DFT-HSE06 run on W_Ga+H near the a-SiO2/a-InGaZnO4 interface (model 2), distance from interface 1 into the amorphous InGaZnO4: 6.8 Å (remark: one site in one model; includes a wider rearrangement of the stack; binding against interstitial H probably comes from the glass's unlike sites, not an attraction; an unsure charge correction; not checked against measurements) finished: binding energy (positive if bound) relative to interstitial H 5.0 Å into the amorphous InGaZnO4 (Fermi level at mid-gap of amorphous InGaZnO4) = 0.78 eV